DFT results

Mg2SnSiN4 [No. 121] by G0W0 from r2SCAN (remark: or more) => hole mass m_h at the G_0W_0 level (max. over directions) 50 mₑ